Simulation summary

formula  symmetry  system  theory  remark  result
Pt3SSe3Te2  Cm  neutral Se-on-Te antisite (site 1 of 2), 27-atom cell  r2SCAN+D3(BJ)  -  mean outward relaxation of the nearest neighbours around the defect -0.007 angstrom; maximum host-atom displacement 0.056 angstrom
monoclinic SnTe₈TiZr₂  P2/m  -  HSE06+D3(BJ)  -  calculated VBM–CBM gap 0.00 eV
cubic nickel orthosilicate  Fd3̄m  Ag_Ni, 1 in 8  HSE06 hybrid DFT  -  calculated largest gap near E_F 1.850 eV; calculated E_gap (HOMO-LUMO) 1.272 eV; net spin magnetization integrated over the cell 15 Bohr magnetons; largest atomic spin magnetic moment 1.749 Bohr magnetons
tetragonal ordered Sr₀.₂₅Ca₀.₇₅Ag₂Al₂  I4mm  -  PET-MAD-S 1.6 (machine-learned potential)  -  isotropic shear modulus μ (Hill approximation) 18.90 GPa; isotropic Young's modulus in the Voigt–Reuss–Hill (VRH) scheme 51.57 GPa; highest zone-center phonon frequency of the computed cell 285.9 cm^-1; E_mix (ref. SrAg₂Al₂ and CaAg₂Al₂, both P4/nmm) 2.455 meV per atom; VRH Poisson's ratio 0.364; speed of sound (longitudinal, polycrystalline) 4.179 km/s
monoclinic MgO₈Sn₃Zn  Cm  Snᵢ×, 26-atom cell, from the pure elements  OFR2  doubtful: it includes the strain energy of another functional's geometry  defect formation enthalpy ΔH_f 3.50 eV
orthorhombic Ir₄La₃P₄  Immm  Au_Ir (4-fold site), 1 in 12  SCAN+rVV10  doubtful: it includes the strain energy of another functional's geometry  substitution energy E_sub 1.46 eV
trigonal AgCo  P3̄m1  (101̄0) facet, 7.0 Å film  r2SCAN meta-GGA  -  WF 4.58 eV
tetragonal MgSc₂Si₂  P4/mbm  Nb_Sc, 1 in 12  r2SCAN meta-GGA  -  a 6.861 angstrom; c-axis lattice parameter 3.897 angstrom; ⟨d⟩ from the doped site to its 6 NNs 2.756 angstrom; relative change in volume per atom -1.599 %
tetragonal titanium trialuminide  I4/mmm  Mg_Ti (site 1 of 2), 12.5% Mg  DFT (PBEsol)  -  density of states N(E) averaged over approximately E_F ± 0.4 eV 0.392 states/eV per atom
YRhPdIn  F-43m  neutral Pd vacancy, 32-atom cell, from the pure elements  N12  doubtful: it includes the strain energy of another functional's geometry  defect formation enthalpy ΔH_f 1.38 eV
ScTe  P63/mmc  Bi substituting for Sc, 1 in 16  DFT-LDA  doubtful: it includes the strain energy of another functional's geometry  substitution energy E_sub 3.95 eV
orthorhombic MoRhTi₃  Cmcm  -  PET-MAD-S 1.6 (machine-learned potential)  -  lowest zone-centre optic mode frequency (negative when imaginary) 112.4 cm^-1
PtSnMoS6  C2  -  PBEsol+DMFT  -  largest paramagnetic-state d-shell local moment at long times 0.352 Bohr magnetons; maximum equal-time d-shell moment 1.899 Bohr magnetons
tetragonal CsFI  I4/mmm  (101) facet, 8.5 Å film  DFT (PBEsol)  -  ionisation energy 4.42 eV
triclinic Au₅GaSn₄  P1  -  r2SCAN meta-GGA  -  a 5.590 angstrom; lattice parameter b 6.258 angstrom; c-axis lattice parameter 7.054 angstrom
SnNb2MoS8  P3m1  Bi substituting for Nb (site 2 of 2), 1 in 6  HSE06+D3(BJ)  -  largest atomic spin magnetic moment 0.649 Bohr magnetons
tetragonal Au₂Hf₂In  P4₂/mnm  -  MACE-MPA-0 (machine-learned potential)  -  B_0 133 GPa
rhombohedral Ga₄N₃P  R3m  (112̄0) facet, 6.7 Å film  DFT (PBEsol)  -  calculated minimum vertical band gap 0.934 eV
rhombohedral Ga₃MgNi₄  R3̄m  -  optPBE-vdW  -  density of states N(E) averaged over approximately E_F ± 0.4 eV 0.498 states/eV per atom
monoclinic ordered In₀.₅Ga₀.₅Se₀.₇₅Te₀.₂₅  Cm  Te_Se× (site 2 of 3), 48-atom cell  r2SCAN+D3(BJ)  -  mean outward relaxation of the nearest neighbours around the defect 0.077 angstrom; maximum host-atom displacement 0.084 angstrom
Y2Ni2Te  P-6m2  (11-20) surface, 4.0 Å film  r2SCAN+rVV10  -  density of states N(E) averaged over approximately E_F ± 0.2 eV 0.667 states/eV per atom
tetragonal ordered Zn₀.₂Cd₀.₈Se₀.₈S₀.₂  I4̄  -  DFT (PBEsol)  -  CBM effective mass 0.07 mₑ
SrMgCu10  Pmmm  neutral Cu vacancy (site 3 of 5), 24-atom cell, from the pure elements  PET-OMAD-S (machine-learned potential)  -  defect formation enthalpy ΔH_f 0.97 eV
monoclinic AlFe₂Pd₈  C2/m  (001) facet, 5.8 Å film  PBEsol+DMFT  -  largest paramagnetic-state d-shell local moment at long times 3.053 Bohr magnetons; maximum equal-time d-shell moment 3.135 Bohr magnetons